Calculated properties

Mg4HgPbSe4Te2 (Cm)
functional: hybrid DFT (HSE06)
remark: doubtful: it includes the strain energy of another functional's geometry
energy of mixing from Mg2PbSe2Te and Mg2HgSe2Te in the Cmc21 structure: 14.72 meV/atom